DFT results

* acetylacetone (enol) adsorbed on amorphous SiO2 with 4.1 Si-CH3 per nm², associative (non-dissociative) adsorption at 0.69 nm⁻²: r2SCAN+rVV10 (remark: one small patch, and a learned potential made the glass; at best metastable, as a reacted form is lower in r2SCAN+rVV10) deformation energy of the substrate 0.07 eV, energy cost of distorting the adsorbate from its free geometry to its adsorbed geometry 0.02 eV, adsorbate-surface interaction energy relative to the deformed fragments -0.78 eV, nonlocal dispersion contribution to the adsorption energy -0.54 eV